a-SiO2 functionalized with OH at 4.1 groups/nm², surface Si atom (bonded to 4 O; 1.7 Å below the surface's top heavy atom; one of 7 alike) by HSE06 ΔSCF on r2SCAN+rVV10 geometries (remark: its lab check passed, but had no case like this; one small patch, and a learned potential made the glass; the surface is metastable, as it has a lower form) → core-level Si 2p3/2 binding energy (from the vacuum level, calibrated to one measured line) 108.93 eV, core-level Si 2p3/2 binding-energy shift (relative to the substrate's own line) 0.02 eV
Si0.5Ge0.5(100)-p(2×2) (clean, asymmetric-dimer model), surface Si atom (bonded to 2 Si and Ge, and to O of the adsorbate; 0.7 Å below the adsorbate-free surface's top heavy atom) beside intact adsorbed MeOH, at a coverage of 0.82/nm² by PBEsol ΔSCF on r2SCAN+rVV10 geometries (remark: one random arrangement of the alloy) → core-level Si 2p3/2 binding energy (from the vacuum level of the adsorbate-free surface, calibrated to one measured line) 105.05 eV, core-level Si 2p3/2 binding-energy shift (relative to the substrate's own line) 0.75 eV
pristine (010) facet of Pnma NiSi (smallest lattice constant b), surface Si atom (bonded to 4 Ni and Si, and to Cl of the adsorbate; 0.1 Å above the adsorbate-free surface's top heavy atom) beside reacted HCl (split into Cl (on Si) and H (on Si)), at a coverage of 0.89/nm² by RPBE ΔSCF on r2SCAN+rVV10 geometries (remark: its lab check passed, but had no case like this; the thin slab distorts; the surface is metastable, as it has a lower form; other products may be lower) → core-level Si 2p3/2 binding energy (from the Fermi level, calibrated to one measured line) 99.89 eV, core-level Si 2p3/2 binding-energy shift (relative to the substrate's own line) 0.22 eV
Ru(0001)-(2×2) with 0.25 ML of O in hcp sites, Si atom (in C2H6ClSi; bonded to 2 C and Cl, and to O of the surface) of reacted SiMe2Cl2 (split into C2H6ClSi (on O and Ru) and Cl (on Ru)), at a coverage of 0.99/nm² by RPBE ΔSCF on r2SCAN+rVV10 geometries (remark: its lab check passed, but had no case like this; other products may be lower) → core-level Si 2p3/2 binding energy (from the Fermi level, calibrated to one measured line) 101.29 eV
clean (100) surface of silicon with p(2×2) ordering of buckled dimers, surface Si atom (bonded to 3 Si, and to Al of the adsorbate; 0.1 Å below the adsorbate-free surface's top heavy atom; one of 2 alike) beside reacted AlEt3 (split into C4H10Al (on Si) and C2H5 (on Si)), at a coverage of 0.85/nm² by r2SCAN ΔSCF on r2SCAN+rVV10 geometries (remark: its lab check passed, but had no case like this; other products may be lower) → core-level Si 2p3/2 binding energy (from the vacuum level of the adsorbate-free surface, calibrated to one measured line) 103.64 eV, core-level Si 2p3/2 binding-energy shift (relative to the substrate's own line) -0.60 eV, initial-state part of the Si 2p3/2 shift (relative to the substrate's own line) -0.62 eV, final-state (screening) part of the Si 2p3/2 shift (relative to the substrate's own line) 0.02 eV
adsorbate-free (111) surface of CoSi2 with Si/Co/Si as its top three atomic layers, surface Si atom (bonded to 3 Co and 3 Si, and to Cl of the adsorbate; 0.1 Å below the adsorbate-free surface's top heavy atom; one of 3 alike) beside intact adsorbed BCl3, at a coverage of 0.91/nm² by r2SCAN ΔSCF on r2SCAN+rVV10 geometries (remark: its lab check passed, but had no case like this; at best metastable, as a reacted form is lower) → core-level Si 2p3/2 binding energy (from the Fermi level, calibrated to one measured line) 99.52 eV, core-level Si 2p3/2 binding-energy shift (relative to the substrate's own line) 0.13 eV, initial-state part of the Si 2p3/2 shift (relative to the substrate's own line) 0.29 eV, final-state (screening) part of the Si 2p3/2 shift (relative to the substrate's own line) -0.16 eV
clean α-Al2O3(0001) slab, Si atom (in Cl5Si2; bonded to 3 Cl and Si) of reacted Si2Cl6 (split into Cl5Si2 (on Al and O) and Cl (on Al)), at a coverage of 0.73/nm² by HSE06 ΔSCF on r2SCAN+rVV10 geometries (remark: its lab check passed, but had no case like this; other products may be lower) → core-level Si 2p3/2 binding energy (from the vacuum level of the adsorbate-free surface, calibrated to one measured line) 107.53 eV
clean (110)-oriented NiAl surface, Si atom (bonded to H and Cl, and to 2 Ni of the surface) of intact adsorbed SiH3Cl, at a coverage of 1.08/nm² by PBEsol ΔSCF on r2SCAN+rVV10 geometries (remark: its lab check passed, but had no case like this; partly dissociated, with a bond stretched by over 18%; at best metastable, as a reacted form is lower) → core-level Si 2p3/2 binding energy (from the Fermi level, calibrated to one measured line) 100.77 eV
uncovered (110) face of molybdenum, Si atom (in C3H9Si; bonded to 3 C, and to 3 Mo of the surface) of reacted SiMe3Cl (split into C3H9Si (on Mo) and Cl (on Mo)), at a coverage of 0.89/nm² by RPBE ΔSCF on r2SCAN+rVV10 geometries (remark: its lab check passed, but had no case like this; other products may be lower) → core-level Si 2p3/2 binding energy (from the Fermi level, calibrated to one measured line) 99.85 eV
bare TiN(100), Si atom (bonded to O and 3 C) of intact adsorbed SiMe3(OMe), coverage 0.86 per nm² by PBEsol ΔSCF on r2SCAN+rVV10 geometries (remark: its lab check passed, but had no case like this; the hole is probably overscreened in this small cell) → core-level Si 2p3/2 binding energy (from the Fermi level, calibrated to one measured line) 102.63 eV
hydroxylated monoclinic HfO2 (001) facet with 7.6 μ-OH groups per nm², Si atom (in C3H9Si; bonded to 3 C, and to O of the surface) of the adsorbed product of the step O-H* + SiMe3(NMe2) → O-SiMe3* + HNMe2, at a coverage of 0.95/nm² by PBEsol ΔSCF on r2SCAN+rVV10 geometries (remark: its lab check passed, but had no case like this; the product may have lower forms) → core-level Si 2p3/2 binding energy (from the vacuum level of the adsorbate-free surface, calibrated to one measured line) 105.52 eV
bare RuAl(110), Si atom (bonded to 4 Br) of intact adsorbed SiBr4, coverage 1.00 per nm² by RPBE ΔSCF on r2SCAN+rVV10 geometries (remark: its lab check passed, but had no case like this; at best metastable, as a reacted form is lower) → core-level Si 2p3/2 binding energy (from the Fermi level, calibrated to one measured line) 102.16 eV
bare, unpassivated (001) surface of the C54 polymorph of TiSi2, surface Si atom (bonded to 2 Si and 4 Ti, and to Si of the adsorbate; 0.1 Å below the adsorbate-free surface's top heavy atom; one of 2 alike) beside intact adsorbed SiH2Cl2, at a coverage of 0.64/nm² by RPBE ΔSCF on r2SCAN+rVV10 geometries (remark: its lab check passed, but had no case like this; the thin slab distorts; the surface is metastable, as it has a lower form; at best metastable, as a reacted form is lower) → core-level Si 2p3/2 binding energy (from the Fermi level, calibrated to one measured line) 99.07 eV, core-level Si 2p3/2 binding-energy shift (relative to the substrate's own line) -0.01 eV
β-Si3N4(0001) with 6.0 Si-H and 6.0 NH per nm² by HSE06 ΔSCF on r2SCAN+rVV10 geometries (remark: its lab check passed, but had no case like this) → core-level Si 2p3/2 binding energy (interior line, about 3 Å deep, from the vacuum level, calibrated to one measured line) 105.61 eV, core-level N 1s binding energy (interior line, about 3 Å deep, from the vacuum level, calibrated to one measured line) 401.49 eV
clean amorphous InGaZnO4, Si atom (in a molecule with no bond to the surface; bonded to 3 H and Si; one of 2 alike) of intact adsorbed Si2H6, at a coverage of 0.86/nm² by PBEsol ΔSCF on r2SCAN+rVV10 geometries (remark: its lab check passed, but had no case like this; one small patch, and a learned potential made the glass; at best metastable, as a reacted form is lower) → core-level Si 2p3/2 binding energy (from the vacuum level of the adsorbate-free surface, calibrated to one measured line) 105.85 eV
uncovered (0001) face of cobalt, Si atom (in H4Si2; bonded to 2 H and Si, and to 3 Co of the surface; one of 2 alike) of reacted Si2H6 (split into H4Si2 (on Co) and 2 × H (on Co)), at a coverage of 1.19/nm² by RPBE ΔSCF on r2SCAN+rVV10 geometries (remark: its lab check passed, but had no case like this; other products may be lower) → core-level Si 2p3/2 binding energy (from the Fermi level, calibrated to one measured line) 99.43 eV